Computed values

compound; symmetry; case; theory; remark; atomic p spin population ρp (PAW sphere) [electrons]
ordered Hf0.5Zr0.5O2; Pc, no. 7; C–La complex (C_O–La_Zr), polar orthorhombic phase, Hf and Zr in alternate (001) planes, charge 0, spin 1/2, on the O site with 1 Hf and 2 Zr at a mean 2.11 Å, about C1 symmetry, nucleus: O with 2 Zr at 2.00 to 2.20 Å and 1 Hf at 2.10 Å, 2.85 Å from the atom with the most spin; HSE06; -; 0.015
m-HfO2; -; Si–W complex (Si_Hf–W_Hf), charge 0, spin 1, about C1 symmetry, nucleus: O with 1 W at 2.05 Å and 2 Hf at 2.07 to 2.13 Å, 2.05 Å from the atom with the most spin; HSE06; -; 0.011
monoclinic ZrO2; -; Zr-site Os (Os_Zr), charge +1, spin 3/2, about C1 symmetry, nucleus: O with 1 Os at 1.90 Å and 2 Zr at 2.12 to 2.23 Å, 1.9 Å from the atom with the most spin; HSE06; -; 0.127
alpha-Al2O3; R-3c; Mg on Al's site next to Si on Al's site, charge -1, spin 1/2, about C1 symmetry, nucleus: O with 3 Al at 1.79 to 1.92 Å, 2.32 Å from the atom with the most spin; HSE06; this charge is never the stable one; 0.050
rutile SnO2; P4_2/mnm, no. 136; Ta–Zn complex (Ta_Sn–Zn_Sn), charge +1, spin 1, about C1 symmetry, nucleus: O with 2 Sn at 2.15 to 2.16 Å and 1 Zn at 2.31 Å, with the most spin; HSE06; -; 0.733
BN; F-43m, no. 216; Be–H complex (Be_B–H_i), charge -1, spin 1/2, about C3v symmetry, nucleus: N with 4 B at 1.55 to 1.59 Å, 1.89 Å from the atom with the most spin, mean of 3 alike; HSE06; this charge is never the stable one; 0.023
α-quartz SiO2; P3_221, no. 154; N–Li complex (N_O–Li_i), charge -1, spin 1/2, about C1 symmetry, nucleus: O with 2 Si at 1.62 to 1.71 Å, 1.71 Å from the atom with the most spin; HSE06; this charge is never the stable one; 0.101
tetragonal GeO2; -; F–vacancy complex (F_O–V_O), charge 0, spin 1/2, about C2v symmetry, nucleus: O with 3 Ge at 1.88 to 1.89 Å, 4.37 Å from the atom with the most spin, mean of 4 alike; HSE06; -; 0.003
wurtzite AlN; P6_3mc, no. 186; Be–Sc complex (Be_Al–Sc_Al), charge +1, spin 1, about C1 symmetry, nucleus: N with 1 Be at 1.71 Å, 2 Al at 1.94 to 1.97 Å and 1 Sc at 2.14 Å, 3.23 Å from the atom with the most spin; HSE06; -; 0.458
beta-Si3N4; P63/m; Hg on Si's site, charge 0, spin 1, about Cs symmetry, nucleus: N with 2 Si at 1.65 to 1.67 Å and 1 Hg at 2.04 Å, 3.45 Å from the atom with the most spin, mean of 2 alike; HSE06; -; 0.059
wurtzite GaN; P6_3mc, no. 186; Fe–Li complex (Fe_Ga–Li_Ga), charge 0, spin 5/2, about C1 symmetry, nucleus: N with 3 Ga at 1.94 to 1.96 Å and 1 Li at 2.30 Å, 3.84 Å from the atom with the most spin; HSE06; "the ground state is unsure; may be spin-contaminated"; 0.513
rutile TiO2; P4_2/mnm, no. 136; Ti-site Ru (Ru_Ti), charge +2, spin 1, about C2 symmetry, nucleus: O with 1 Ru at 1.93 Å and 2 Ti at 1.98 to 2.03 Å, 1.93 Å from the atom with the most spin, mean of 2 alike; HSE06; -; 0.117
cubic In2O3; -; In-site Ag (Ag_In), charge +1, spin 1/2, on the In site with 6 O at a mean 2.18 Å, about Ci symmetry, nucleus: O with 1 Ag at 2.04 Å and 3 In at 2.21 to 2.26 Å, 2.04 Å from the atom with the most spin, mean of 4 alike; HSE06; -; 0.032
zincblende GaP; -; O–Te complex (O_P–Te_P), charge +1, spin 1/2, about C1 symmetry, nucleus: O with 3 Ga at 1.95 to 2.02 Å, part of the defect, 2.93 Å from the atom with the most spin; HSE06; this charge is never the stable one; 0.026